Simulation summary

* BaTiV2O8 (P-3m1), (10-10) surface, 4.8 Å film: HSE06 surface formation energy 1.81 J m⁻²
* Pt2CuGa (I4/mmm), (100) surface, 9.9 Å film: HISS+SOC (remark: doubtful: it includes the strain energy of another functional's geometry) surface formation energy 1.88 J m⁻²
* Ta8VMo3 (I4mm): r2SCAN density of states within about 0.4 eV of the Fermi energy 1.051 states/eV per atom, mixing enthalpy with respect to P4/mmm Ta2Mo and P4/mmm Ta2V 0.446 meV atom⁻¹
* CsBr2(110) slab (I4/mmm), slab thickness = 13.8 Å: HLE17 computed VBM–CBM gap 2.33 eV